Q: What does r2SCAN+rVV10 give for Pd<sub>2</sub>RbTe<sub>3</sub> (R-3m, no. 166)?
A: The G-modulus is 12.8 GPa, the Young modulus is 32.9 GPa, the Poisson's ratio σ is 0.29, the ρ<sub>calc</sub> is 6.18 g cm⁻³, the inverse volume compressibility is 23.0 GPa and the Ranganathan–Ostoja-Starzewski anisotropy index is 1.2.

Task: estimate the r2SCAN result for BaSn<sub>2</sub> (P-3m1, no. 164).
Answer: G-modulus 22.1 GPa, Young modulus 55.2 GPa, Poisson's ratio σ 0.25, ρ<sub>calc</sub> 5.77 g cm⁻³, inverse volume compressibility 36.1 GPa and Ranganathan–Ostoja-Starzewski anisotropy index 1.9

Task: estimate the r2SCAN+rVV10 result for BaLaNi<sub>2</sub>Sb<sub>2</sub> (P-3m1, no. 164).
Answer: G-modulus 30.4 GPa, Young modulus 79.9 GPa, Poisson's ratio σ 0.31, ρ<sub>calc</sub> 6.89 g cm⁻³, inverse volume compressibility 70.6 GPa and Ranganathan–Ostoja-Starzewski anisotropy index 0.35

Task: estimate the r2SCAN result for Ga<sub>4</sub>Pt<sub>3</sub>Y (P4/mmm, no. 123).
Answer: G-modulus 23.4 GPa, Young modulus 66.4 GPa, Poisson's ratio σ 0.42, ρ<sub>calc</sub> 10.9 g cm⁻³, inverse volume compressibility 132 GPa and Ranganathan–Ostoja-Starzewski anisotropy index 1.0

Q: What does r2SCAN give for AsNi<sub>12</sub>Sn<sub>3</sub> (P4/mmm, no. 123)?
A: The G-modulus is 85.4 GPa, the Young modulus is 223 GPa, the Poisson's ratio σ is 0.31, the ρ<sub>calc</sub> is 9.66 g cm⁻³, the inverse volume compressibility is 191 GPa and the Ranganathan–Ostoja-Starzewski anisotropy index is 0.22.

Task: estimate the r2SCAN result for MgO<sub>4</sub>Zn<sub>3</sub> (Pmn2<sub>1</sub>, no. 31).
Answer: G-modulus 43.8 GPa, Young modulus 119 GPa, Poisson's ratio σ 0.36, ρ<sub>calc</sub> 5.00 g cm⁻³, inverse volume compressibility 143 GPa and Ranganathan–Ostoja-Starzewski anisotropy index 0.03

Q: What does r2SCAN give for Sc2ZrRu3 (P-3m1)?
A: The G-modulus is 74.0 GPa, the Young modulus is 194 GPa, the Poisson's ratio σ is 0.31, the ρ<sub>calc</sub> is 8.09 g cm⁻³, the inverse volume compressibility is 168 GPa and the Ranganathan–Ostoja-Starzewski anisotropy index is 0.46.

Task: estimate the r2SCAN+U result for BiNi2BP2O10 (P21/m).
Answer: G-modulus 65.2 GPa, Young modulus 166 GPa, Poisson's ratio σ 0.27, ρ<sub>calc</sub> 5.39 g cm⁻³, inverse volume compressibility 121 GPa and Ranganathan–Ostoja-Starzewski anisotropy index 0.54
Experimentally, BiNi2BP2O10 (phase not stated) has a density of 5.37 g/cm³ (single crystal, calculated from X-ray cell).

Task: estimate the r2SCAN result for NiRu<sub>3</sub>Zr<sub>4</sub> (Pmmm, no. 47).
Answer: G-modulus 73.0 GPa, Young modulus 192 GPa, Poisson's ratio σ 0.32, ρ<sub>calc</sub> 8.80 g cm⁻³, inverse volume compressibility 176 GPa and Ranganathan–Ostoja-Starzewski anisotropy index 0.11

Task: estimate the r2SCAN result for ScAl (Pbam).
Answer: G-modulus 47.1 GPa, Young modulus 118 GPa, Poisson's ratio σ 0.25, ρ<sub>calc</sub> 3.08 g cm⁻³, inverse volume compressibility 80.1 GPa and Ranganathan–Ostoja-Starzewski anisotropy index 1.7

Q: What does r2SCAN give for Ge<sub>3</sub>Ir<sub>4</sub>La<sub>2</sub>Zr (P-4m2, no. 115)?
A: The G-modulus is 55.8 GPa, the Young modulus is 150 GPa, the Poisson's ratio σ is 0.34, the ρ<sub>calc</sub> is 11.6 g cm⁻³, the inverse volume compressibility is 155 GPa and the Ranganathan–Ostoja-Starzewski anisotropy index is 0.13.

Q: What does r2SCAN give for Cl<sub>4</sub>Hg<sub>2</sub>K<sub>2</sub>O<sub>3</sub>S (P2<sub>1</sub>/m, no. 11)?
A: The G-modulus is 7.9 GPa, the Young modulus is 21.1 GPa, the Poisson's ratio σ is 0.34, the ρ<sub>calc</sub> is 4.21 g cm⁻³, the inverse volume compressibility is 21.9 GPa and the Ranganathan–Ostoja-Starzewski anisotropy index is 0.75.